Computed values

a-SiO2 (4.1 OH/nm²), MoO2Cl2 adsorbed on a full inhibitor layer of pivalic acid (bound by tBuCOOH + OH* → C5H9O2* + H2O; 2.8 per nm²), less one molecule per cell,, 1.45 nm² cell | r²SCAN+rVV10 (remark: one patch of a glass that a learned potential made; the slab has a lower form) | smallest separation between an Mo atom of the molecule and an O atom of an inhibitor 2.33 Å | height of the precursor Mo atom above the topmost heavy atom of the undisturbed layer -3.7 Å | Bader charge of the adsorbate -0.05 e